Task: estimate the PBE result for NbTi3O8 in C2/m (+2.4% biaxial strain in the (001) plane, other dimensions held) (remark: doubtful).
Answer: density of states within about 0.4 eV of the Fermi level 0.376 states/eV per atom

Task: estimate the PBEsol result for Sn3C2Ge in P3m1.
Answer: density of states within about 0.4 eV of the Fermi level 0.198 states/eV per atom

Task: estimate the LDA+U result for ScBa2Cu3O7 in Pmmm (remark: doubtful).
Answer: density of states within about 0.4 eV of the Fermi level 0.263 states/eV per atom

Q: What does r²SCAN give for As in Im-3m?
A: The density of states within about 0.4 eV of the Fermi level is 0.498 states/eV per atom.

Q: What does vdW-DF-C09 give for Li4Fe3CoS8 in R-3m?
A: The density of states within about 0.4 eV of the Fermi level is 0.568 states/eV per atom, the spin polarisation near the Fermi level is -77.07 % and the largest spin moment on one atom is 0.982 μB.

Task: estimate the PBEsol result for RbAgCuBr4 in P42/mmc.
Answer: density of states within about 0.4 eV of the Fermi level 0.198 states/eV per atom

Q: What does PBE give for Ta5V3N8 in Fmm2 ([001], [100] shear strain component = +1.12%)?
A: The density of states within about 0.4 eV of the Fermi level is 0.126 states/eV per atom, the energy relative to the unstrained cell is 0.898 meV/atom and the shear stress is 2.510 GPa.

Task: estimate the LDA result for Zr2Fe3Ge in P63/mmc (-2.4% biaxial strain parallel to (0001)).
Answer: density of states within about 0.4 eV of the Fermi level 0.790 states/eV per atom, spin polarisation near the Fermi level -11.79 %, largest spin moment on one atom 1.328 μB, energy relative to the unstrained cell 19.87 meV/atom and mean in-plane stress, positive in tension -9.907 GPa

Q: What does PBEsol give for Ti4Ir7Co in C2/m (at 10 GPa)?
A: The density of states within about 0.4 eV of the Fermi level is 1.177 states/eV per atom.

Q: What does PBE give for NbPBr in P-6m2?
A: The density of states within about 0.4 eV of the Fermi level is 0.680 states/eV per atom.

Q: What does PBEsol give for Hf3TiAl2C2 in P-3m1 (+1.5% (0001) biaxial strain, out-of-plane dimension fixed)?
A: The density of states within about 0.4 eV of the Fermi level is 0.338 states/eV per atom, the energy relative to the unstrained cell is 7.907 meV/atom and the mean in-plane stress, positive in tension is 5.287 GPa.

Task: estimate the r²SCAN result for Ti4Mo4C5 in Cm (-1% biaxial strain in the (010) plane).
Answer: density of states within about 0.4 eV of the Fermi level 0.489 states/eV per atom, energy relative to the unstrained cell 3.638 meV/atom and mean in-plane stress, positive in tension -4.734 GPa

Task: estimate the PBE result for hP12-WB2 in P63/mmc (+0.5% biaxial strain parallel to (10-10)).
Answer: density of states within about 0.4 eV of the Fermi level 0.287 states/eV per atom, energy relative to the unstrained cell 1.025 meV/atom and mean in-plane stress, positive in tension 3.611 GPa

Task: estimate the r²SCAN result for In7AlN6Sb2 in Pm.
Answer: density of states within about 0.4 eV of the Fermi level 0.140 states/eV per atom

Q: What does PBE give for TiNb2MoCo8 in P-4m2?
A: The density of states within about 0.4 eV of the Fermi level is 1.536 states/eV per atom, the spin polarisation near the Fermi level is -16.61 % and the largest spin moment on one atom is 0.724 μB.

Q: What does PBE give for VNbO4 in I-4m2 (collinear AFM, moments changing sign from one (001) plane to the next) (remark: doubtful)?
A: The density of states within about 0.4 eV of the Fermi level is 0.511 states/eV per atom.

Task: estimate the BLYP result for lacunar spinel Mo4AlS8 in F-43m.
Answer: density of states within about 0.4 eV of the Fermi level 0.533 states/eV per atom, spin polarisation near the Fermi level -4.80 % and largest spin moment on one atom 0.070 μB

Task: estimate the rSCAN result for Mn3PtN in P-4m2.
Answer: density of states within about 0.4 eV of the Fermi level 0.430 states/eV per atom and largest spin moment on one atom 3.443 μB

Q: What does r²SCAN give for TiSn3S8 in Cmmm (under 1.5 GPa pressure)?
A: The density of states within about 0.4 eV of the Fermi level is 0.317 states/eV per atom.

Q: What does r²SCAN give for MnPtAs in P-62m (ferromagnetically ordered)?
A: The density of states within about 0.4 eV of the Fermi level is 0.359 states/eV per atom, the spin polarisation near the Fermi level is 34.45 % and the largest spin moment on one atom is 4.001 μB.

Task: estimate the PBEsol result for ordered W0.25Mo0.75N in P63mc.
Answer: density of states within about 0.4 eV of the Fermi level 0.400 states/eV per atom, shear modulus (Hill average) 228.5 GPa, Young's modulus (Hill average) 569.8 GPa, elastic constant C11 576.5 GPa, elastic constant C12 232.0 GPa and elastic constant C13 250.6 GPa

Task: estimate the r²SCAN result for Bi2Rh2O7 pyrochlore.
Answer: density of states within about 0.4 eV of the Fermi level 0.383 states/eV per atom

Q: What does revPBE+U give for KEuPd5Zn5 in Cmm2 (fixed KEuPd5Cu5 cell) (remark: doubtful)?
A: The density of states within about 0.4 eV of the Fermi level is 0.392 states/eV per atom and the spin polarisation near the Fermi level is 2.10 %.

Q: What does PBEsol give for Cd2VO4 in Fmmm (fixed Cd2MnO4 cell) (remark: doubtful)?
A: The density of states within about 0.4 eV of the Fermi level is 0.394 states/eV per atom.